[BEEF-vdW] Lu2GeSiO7 (space group Cm, monoclinic), neutral Lu vacancy (VLu), 33-atom supercell, referenced to the pure elements (remark: doubtful: it includes the strain energy of another functional's geometry): formation energy = 14.35 eV
[optB88-vdW] SrMg6Sn2 (space group P4/mmm), neutral Sr vacancy, 36-atom cell, from the pure elements (remark: doubtful: it includes the strain energy of another functional's geometry): formation energy = 2.64 eV
[HSE06] SnGe5 (space group P21, monoclinic), neutral H interstitial (H_i), 24-atom supercell, Sn-rich conditions (remark: doubtful: it includes the strain energy of another functional's geometry): formation energy = 0.90 eV
[PBEsol] YVN2 (space group P63/mmc, hexagonal), neutral Y-on-vanadium antisite (Y_V), 32-atom supercell, referenced to the pure elements: formation energy = 0.71 eV
[r2SCAN] CaCu11Si (space group P-1, triclinic), neutral Cu vacancy (VCu) (next to 10 Cu), 26-atom supercell, referenced to the pure elements: formation energy = 1.18 eV
[PBEsol] CoNiCu2 (space group R3m), neutral Ni vacancy, 36-atom cell, from the pure elements: formation energy = 1.81 eV
[PBEsol] LiRuBi2O6 (space group P21/c), neutral Bi-on-Li antisite, 40-atom cell, from the pure elements (remark: not the ground state): formation energy = 2.80 eV
[vdW-DF-cx] ordered Cd0.5Zn1.5SnO4 (space group R-3m, rhombohedral), neutral Zn-on-Sn antisite (ZnSn), 28-atom supercell, referenced to the pure elements (remark: doubtful: it includes the strain energy of another functional's geometry): formation energy = 2.95 eV
[HSE06] InAl2B3N6 (space group Cm), neutral N vacancy (site 1 of 6), 36-atom cell, from the pure elements (remark: doubtful: it includes the strain energy of another functional's geometry): formation energy = 3.69 eV
[mBEEF] Ca4Ir (space group Pm-3m, cubic), neutral Ca vacancy (VCa) (12-fold site), 40-atom supercell, Ca-rich conditions (remark: doubtful: it includes the strain energy of another functional's geometry): formation energy = 0.33 eV
[MACE-MPA-0 (machine-learned potential)] EuCuSb (space group P63/mmc), neutral Sb-on-Cu antisite, 24-atom cell, from the pure elements: formation energy = 1.03 eV
[HSE06] RbLiTe (space group P4/nmm, tetragonal), neutral Te vacancy (VTe), 48-atom supercell, referenced to the pure elements: formation energy = 4.40 eV
[HSE06] Y4Ir4Ga (space group C2/m, monoclinic), neutral Ir vacancy (VIr) (10-fold site), 27-atom supercell, referenced to the pure elements (remark: doubtful: it includes the strain energy of another functional's geometry): formation energy = 1.74 eV
[PBEsol] Cs2SrPb2Se4 (space group C2/m, monoclinic), neutral Se vacancy (VSe) (7-fold site), 27-atom supercell, referenced to the pure elements: formation energy = 2.37 eV
[HSE06] NiSe (space group P-3m1, trigonal), neutral Ni vacancy (VNi), 36-atom supercell, Ni-rich conditions (remark: doubtful: it includes the strain energy of another functional's geometry): formation energy = 1.17 eV
[r2SCAN] CaAgRhH6 (space group F-43m), neutral H vacancy, 72-atom cell, from the pure elements: formation energy = 1.12 eV